Simulation summary

crystal; symmetry; case; method; remark; surface formation energy [J m-2]
KPbP(10-10) surface; #186; -; r2SCAN+rVV10; -; 0.56
Ni2ZnGe2(01-11) surface; #164; non-spin-polarized; r²SCAN; -; 1.15
BaCa3Ti8F40(1 0 0) surface; #8; -; r²SCAN; -; 0.16
olivine-type Mg2SiS4(1 2 1) surface; -; -; r2SCAN+rVV10; -; 0.69
TaV3C2; Imma; (001) surface; r2SCAN+rVV10; -; 3.50
Ca7GaRu16O48(10-11) surface; #162; -; r²SCAN; -; 0.90
Pd13B2(0 1 2) surface; #2; -; r²SCAN; -; 1.57
CuPN2; I-42d; (213) surface; r2SCAN+rVV10; may be polar; 1.89